PET-OMat-S (machine-learned potential) gives Hf2PtNi (space group #11) a bulk modulus of 165 GPa.